r2SCAN run on Fe3Zn (P2/m, no. 10) finished: nearest neighbours (Fe–Fe) = 2.48 Å, nearest neighbours (Zn–Zn) = 2.48 Å
r2SCAN+rVV10 run on Li2BaIrCl8 (P-1, no. 2) finished: nearest neighbours (Ir–Cl) = 2.30 Å, nearest neighbours (Li–Cl) = 2.31 Å, nearest neighbours (Ba–Cl) = 3.12 Å
r2SCAN run on Na4Cu2S3 (I4_1/a, no. 88) finished: nearest neighbours (Cu–S) = 2.13 Å, nearest neighbours (Na–S) = 2.72 Å
r2SCAN+rVV10 run on Cs2Au2ZrTe4 (C222) finished: nearest neighbours (Zr–Te) = 2.77 Å, nearest neighbours (Au–Te) = 2.78 Å, nearest neighbours (Cs–Te) = 3.88 Å